DFT results

BaSrAg (space group I4mm)
functional: DFT-r2SCAN
ratio of absorption cross-section to particle volume for a small sphere suspended in water at wavelengths of 400 to 700 nm: 43 μm²/μm³
ratio of absorption cross-section to particle volume for a small sphere suspended in water at wavelengths of 700 to 1350 nm: 7.4 μm²/μm³

MgAg2Ga3 (space group Pmc21)
functional: DFT-r2SCAN
ratio of absorption cross-section to particle volume for a small sphere suspended in water at wavelengths of 400 to 700 nm: 7.8 μm²/μm³
ratio of absorption cross-section to particle volume for a small sphere suspended in water at wavelengths of 700 to 1350 nm: 2.1 μm²/μm³

Dy-Al compound DyAl (space group Pbcm)
functional: DFT-r2SCAN
ratio of absorption cross-section to particle volume for a small sphere suspended in water at wavelengths of 400 to 700 nm: 17 μm²/μm³
ratio of absorption cross-section to particle volume for a small sphere suspended in water at wavelengths of 700 to 1350 nm: 4.6 μm²/μm³

Co-Ir compound CoIr (space group R-3m)
functional: DFT-r2SCAN
ratio of absorption cross-section to particle volume for a small sphere suspended in water at wavelengths of 400 to 700 nm: 10 μm²/μm³
ratio of absorption cross-section to particle volume for a small sphere suspended in water at wavelengths of 700 to 1350 nm: 2.4 μm²/μm³